Computed values

Formula; Space group; Case; Method; Remark; Result; observed
aluminum vanadate; #63; -; r2SCAN+rVV10; doubtful; conduction-band effective mass 2.37 mₑ; -
Sb3Se2; #166; -3.6% (0001) biaxial strain; HSE06; -; volume 27.1 Å³ per atom; -
CsCl2; #12; fixed CsBr2 cell; PBEsol; without LO-TO splitting; highest optical phonon frequency at Γ 358 cm⁻¹; -
Nb3Se2Te4; #156; external pressure of 4 GPa; r2SCAN+rVV10; without LO-TO splitting; highest optical phonon frequency at Γ 296 cm⁻¹; -
LuHfN; #187; -; HSE06; -; E_f -1.13 eV atom⁻¹; -
silicon diselenide; #122; -; r2SCAN; -; "density ρ 3.894 g/cm³; mean nearest-neighbor separation 2.289 angstrom; lattice parameter along the a axis 5.889 angstrom; lattice parameter c 9.148 angstrom; mean bond length at the Se site for 2-fold coordination 2.289 angstrom"; SiSe2 (phase not stated): density 3.665 g/cm³
BaMg2As2O8; R-3; at 6 GPa; PBEsol; -; "lowest q = 0 optical phonon frequency ν_opt (minus sign if imaginary) 106.8 cm⁻¹; average high-frequency dielectric constant 3.393; directionally averaged long-wavelength refractive index 1.842; optical anisotropy Δn (n_e − n_o) -0.025"; -
ZrRuSe; #216; fixed ZrRuTe cell; r2SCAN; -; "mean nearest-neighbor separation 2.724 angstrom; mean Se-site bond distance (CN = 4) 2.724 angstrom"; -
HfSiC2; #160; -; SevenNet-0 (machine-learned potential); doubtful: the cell is unstable against strain in DFT; "C44 41.27 GPa; polycrystalline Poisson's ratio ν (Hill average) 0.345; speed of sound (longitudinal, polycrystalline) 6.044 km/s; polycrystalline transverse sound velocity 2.937 km/s; Debye temperature from elastic constants 418.4 K"; -
Ca2Rh3Co; R-3m; -; optB88-vdW; -; magnetic moment 0.26 μ_B/atom; -
InRuIrSn; #44; -; r2SCAN; -; "electronic density of states near the Fermi level (within about 0.4 eV) 0.546 states/eV per atom; maximum zone-centre vibrational frequency of the computational cell 199.3 cm⁻¹"; -
VRuSi; I4mm; -; r2SCAN+D3(BJ)-ATM; -; E_f -0.52 eV atom⁻¹; -
MoW3N4; Amm2; -; r2SCAN; -; electronic density of states near the Fermi level (within about 0.2 eV) 0.496 states/eV per atom; -
tantalum diarsenide; #180; external pressure of 10 GPa; LAK; -; volume 16.1 Å³ per atom; -
AuPdSb; #216; -; PBEsol; -; "electronic density of states near the Fermi level (within about 0.2 eV) 0.458 states/eV per atom; ⟨v_F⟩ 8.082 10⁵ m/s"; -
Na3TiCo2O6; #12; -; r2SCAN; -; magnetic moment 0.58 μ_B/atom; -
Au2HgGeTe4; #121; -; PBEsol; without LO-TO splitting; highest optical phonon frequency at Γ 202 cm⁻¹; -
Nb2AlC; #166; -1.5% (0001) biaxial strain; r2SCAN; without LO-TO splitting; highest optical phonon frequency at Γ 662 cm⁻¹; -
Pb2CdS3; #71; -; PBEsol; -; calculated band-gap energy 0.41 eV; -
YCo4Ga; #216; -; PBEsol; -; lowest q = 0 optical phonon frequency ν_opt (minus sign if imaginary) 109.7 cm⁻¹; -
LaCo5Al2; I4/mmm; -; SCAN; -; magnetic moment 0.60 μ_B/atom; -
InAl2Se3; #12; fixed InAl2Te3 cell; DD-r2SCANH; -; calculated band-gap energy 2.35 eV; -
Ta2V3; Fmmm; at 4 GPa; SevenNet-0 (machine-learned potential); without LO-TO splitting; highest optical phonon frequency at Γ 265 cm⁻¹; -
V2MoO8; #35; -; CAM-B3LYP; -; calculated band-gap energy 5.18 eV; -